B2 PdCu (space group Pm-3m)
functional: PET-OMAD-S (machine-learned potential)
G_Hill: 47.60 GPa
isotropic Young's modulus in the Voigt–Reuss–Hill (VRH) scheme: 130.5 GPa
elastic stiffness c11: 184.9 GPa
elastic stiffness c12: 159.4 GPa
elastic stiffness c44: 105.3 GPa
isotropic Poisson ratio (VRH): 0.370

NbRu7 (space group Fm-3m)
functional: PET-OMat-S (machine-learned potential)
G_Hill: 131.6 GPa
isotropic Young's modulus in the Voigt–Reuss–Hill (VRH) scheme: 340.5 GPa
elastic stiffness c11: 376.7 GPa
elastic stiffness c12: 223.9 GPa
elastic stiffness c44: 189.5 GPa
isotropic Poisson ratio (VRH): 0.293

SnReF6 (space group R-3)
functional: SevenNet-l3i5 (machine-learned potential)
G_Hill: 4.19 GPa
isotropic Young's modulus in the Voigt–Reuss–Hill (VRH) scheme: 10.39 GPa
elastic stiffness c11: 8.44 GPa
elastic stiffness c12: 1.13 GPa
elastic stiffness c13: 13.11 GPa
elastic stiffness c33: 39.39 GPa

trigonal Ge2CdBr6 (space group P-31m)
functional: DFT (LDA)
G_Hill: 13.21 GPa
isotropic Young's modulus in the Voigt–Reuss–Hill (VRH) scheme: 34.62 GPa
elastic stiffness c11: 54.55 GPa
elastic stiffness c12: 20.45 GPa
elastic stiffness c13: 21.69 GPa